First-principles data

Task: estimate the HSE06@PBE result for a slab cut parallel to the (010) plane of ordered Hf0.5Zr0.5O2 (slab thickness of about 10 Å, indexed in the ordered cell, O atoms nearest the surface replaced with Se).
Answer: calculated Eg (direct) 3.435 eV

Q: What does hybrid DFT (HSE06) give for an ultrathin sheet of orthorhombic ordered W0.5Mo0.5Te2 (Pmma) (3 layers thick)?
A: The VBM depth below vacuum is 5.02 eV.